Simulation summary

At the rev-vdW-DF2 level, oxygen interstitial in the subsurface region of TaSi2(10-12) (Si-terminated) (most stable subsurface site within 2.15 Å of the surface, 1.0 O per nm²) (remark: this method missed its lab check on pure metals) shows an E_abs(O) relative to gas-phase H2O minus H2 (negative = energetically favorable) of 0.78 eV and a ΔE relative to on-surface O of 2.34 eV. According to LDA, sphalerite-type GaN with Zn and Ta occupying 16.7% and 8.33% of the cation sublattice, respectively (fully relaxed Ga36Zn8Ta4N48 supercell, one special quasi-random structure) (remark: not checked against measurements) has a cell parameter a of 4.500 Å. According to HSE06 on r2SCAN geometries, a Ga atom (bonded to 5 O at 1.90 to 1.95 Å) in non-crystalline In-Ga oxide of metal composition In:Ga = 1:5 (quenched structure 1, no defects) (remark: such values missed their lab check; a learned potential made the glass) has a ⁷¹Ga quadrupolar coupling constant C_Q of 14.2 MHz. According to r2SCAN+rVV10 on rescaled PBEsol geometries, the [1-10] step on the (110) surface of Ta (space group Im-3m) (obtained from the unreconstructed stepped (7 7 -2) surface with single-layer steps and 11.5 Å terraces) (remark: such dipoles came out smaller than the few measured ones) has a dipole moment per step-edge period μ_step (positive for a work function decrease) of 0.700 D. According to r2SCAN+rVV10 with PBEsol's Born charges and ε∞, the rutile modification of TiO2 ((111) film clamped to the lattice of SnO2, space group Cc, the ideal rutile cell's axes a ≤ b, single domain at 0 K and fixed strain) (remark: this method missed its lab check; the cell is polar, so this may be a frozen ferroelectric's response; undoped rutile TiO2 comes out much too soft) has a smallest eigenvalue of the static dielectric tensor of 40.1, an intermediate principal static dielectric constant of 109 and a static relative permittivity ε_r (maximum principal value) of 176. At the r²SCAN level, Cu substituting for Al at the coincidence interface of Al-terminated θ-CuAl2(001) with Ti(0001) (substituting on the most compressed Al site, one antisite atom per 1.08 nm², matched at 3:15 surface cells, rotated by 15°, Ti strained by 0.1% and -3.6%) (remark: not checked against measurements; an idealized interface, with no sites tried inside the Ti; the partner has distorted; may not be fully relaxed; the host has moments that may be an artifact; the interface was relaxed in a higher electronic state) shows a ΔE_seg from a substitutional site in bulk CuAl2 (negative = attractive) of -0.37 eV. At the r2SCAN+rVV10//rev-vdW-DF2 level, the (110) facet of Al1 Cu1 (space group C2/m) (outer planes as cut: Al/Al/Al/Cu at depths of 0.0/0.5/0.9/1.4 Å, axes: 12.1 × 4.1 × 6.9 Å) (remark: not checked against measurements; the surface reconstructs far from this termination) shows a surface formation energy (at mid-range chemical potentials) of 1.6 J m-2. According to optB86b-vdW on r2SCAN geometries, silver incorporated on the nitrogen sublattice in N1 Ta2 (space group P-31m) (lowest-energy inequivalent site, rich limits bounded by the elemental phases or spontaneous vacancy formation, competing compounds not considered) (remark: not checked against measurements) has a heat of solution of bulk silver at the Ta-rich limit of 6.41 eV and a heat of solution of bulk silver at the N-rich limit of 9.51 eV. At the r2SCAN + T-matrix and Boltzmann transport level, P on Si's site in beta-Si3N4 (space group P63/m) (charge +1, no free-carrier scattering, 1e20 defects/cm³) (remark: this method missed its lab check on dopants that give free carriers; the defect's scattering is probably a little low; this method makes the pure crystal's conductivity far too high) shows a lattice thermal conductivity perpendicular to the c axis at room temperature of 132 W m⁻¹ K⁻¹ and a lattice thermal conductivity along the c axis at room temperature of 301 W m⁻¹ K⁻¹. According to LAK on r2SCAN geometries, an O atom (neighbours Ga at 1.82 Å (which has 4 O), Zn at 1.90 Å (4 O), Zn at 2.05 Å (4 O); 2.6 Å from the defect) at interstitial H (charge -1; as H on metal; nearest metals In at 1.8 Å, In at 1.9 Å, Ga at 3.1 Å, Ga at 3.2 Å and Zn at 3.4 Å) in InGaZnO4 in the amorphous state (remark: such values missed their lab check; a learned potential made the glass; usually not the lowest form at this charge; includes a lasting rearrangement of the glass) has a C_Q(¹⁷O) of -3.74 MHz and an electric-field-gradient (EFG) asymmetry η of 0.77. At the harmonic transition-state theory on r2SCAN+rVV10//rev-vdW-DF2 level, the dissociation of SiH2OCH(CH2N(CH3)2)(CH3)* into SiHOCH(CH2N(CH3)2)(CH3)* and H* on Ni/Si-terminated NiSi(111) (remark: the same calculation in rev-vdW-DF2 missed its lab check on barriers; the surface itself rearranges; the barrier may be too low, as DFT didn't follow the whole path) shows a log10 of the reverse rate constant in s⁻¹ at 300 °C, per site at unit coverages of 6.1. According to PBE0-D3(BJ)//ωB97X-D3(BJ), the dissociation of HfCl2(NH2)2 into HfCl(NH2)2 and Cl in the gas phase (remark: not checked against measurements) has a BDE at 0 K of 5.31 eV.